## orthorhombic ordered Sc<sub>0.5</sub>Ga<sub>0.5</sub>N (100) (#26)
r2SCAN results
surface energy γ: 1.63 J/m2

## Sc2Ge2O7 (Fd-3m), (111) surface
r2SCAN+rVV10 results
remark: may be polar
surface energy γ: 2.17 J/m2

## orthorhombic Bi2 Sn1 Sr2 (021) (#36)
r2SCAN+rVV10 results
remark: may be polar
surface energy γ: 0.62 J/m2

## orthorhombic Ba1 In1 Sb1 (011) (#62)
r2SCAN+rVV10 results
surface energy γ: 0.66 J/m2

## monoclinic Bi3 Sb1 Te2 (20-1) (#15)
r2SCAN+rVV10 results
surface energy γ: 0.37 J/m2

## orthorhombic Ba1 Cu1 Te3 Y1 (001) (#63)
r2SCAN results
surface energy γ: 0.45 J/m2

## monoclinic ordered Sr<sub>0.75</sub>Ca<sub>0.25</sub>TiO<sub>3</sub> (20-3) (#5)
r2SCAN+rVV10 results
surface energy γ: 1.32 J/m2

## Ag2HgSiS4 (I-42m), (001) surface
r2SCAN+rVV10 results
remark: may be polar
surface energy γ: 1.22 J/m2

## rhombohedral Al1 In1 O6 Zn3 (11-23) (#160)
r2SCAN results
remark: may be polar
surface energy γ: 1.42 J/m2

## Ba4Bi3 (I-43d), (611) surface
r2SCAN+rVV10 results
surface energy γ: 0.58 J/m2

## cubic Au1 Ba1 Ga1 (100) (#198)
r2SCAN results
surface energy γ: 0.77 J/m2

## monoclinic Sb5 Se1 (20-1) (#8)
r2SCAN results
surface energy γ: 0.16 J/m2

## orthorhombic Mg2 O3 Zn1 (001) (#71)
r2SCAN results
surface energy γ: 1.01 J/m2

## orthorhombic B1 Mo1 Nb1 (170) (#63)
r2SCAN results
surface energy γ: 3.32 J/m2

## NbS3-HP (P21/m), (10-1) surface
r2SCAN+rVV10 results
surface energy γ: 0.20 J/m2

## tetragonal Ba4 Bi2 O1 (001) (#107)
r2SCAN+rVV10 results
surface energy γ: 0.43 J/m2

## α-CaAlF<sub>5</sub> (010)
r2SCAN results
surface energy γ: 0.67 J/m2

## Mn2FeCr3O8 (R-3m), (11-20) surface
r2SCAN+U results
surface energy γ: 1.96 J/m2

## orthorhombic K1 Li1 O4 S1 (111) (#33)
r2SCAN results
surface energy γ: 0.40 J/m2

## MgTi4N5 (Immm), (010) surface
r2SCAN results
surface energy γ: 1.43 J/m2

## Hg4SeS3 (P-43m), (210) surface
r2SCAN results
surface energy γ: 0.27 J/m2

## hexagonal Fe3 Ni13 (10-11) (#187)
r2SCAN results
surface energy γ: 2.41 J/m2

## Tm2Hg (I4/mmm), (101) surface
r2SCAN+rVV10 results
surface energy γ: 1.37 J/m2

## lutetium aluminum garnet (Lu<sub>3</sub>Al<sub>5</sub>O<sub>12</sub>), (110) face
r2SCAN results
surface energy γ: 2.40 J/m2

## rhombohedral Ca1 Ni3 (10-10) (#166)
r2SCAN results
surface energy γ: 1.52 J/m2

## orthorhombic Bi1 Ge1 La1 (021) (#63)
r2SCAN+rVV10 results
surface energy γ: 0.81 J/m2

## Cu2ZnGeTe4 (I-42m), (112) surface
r2SCAN+rVV10 results
surface energy γ: 0.52 J/m2

## AuPb2Sn (I-42m), (112) surface
r2SCAN+rVV10 results
surface energy γ: 0.59 J/m2

## CsCl-type LiAg (110) (#221)
r2SCAN results
surface energy γ: 0.70 J/m2

## orthorhombic Cl4 Mn1 Na2 (001) (#55)
r2SCAN results
surface energy γ: 0.28 J/m2

## orthorhombic S1 Si1 (101) (#62)
r2SCAN+D4 results
surface energy γ: 0.15 J/m2

## monoclinic H1 Mn3 O6 (001) (#8)
r2SCAN results
remark: may be polar
surface energy γ: 0.91 J/m2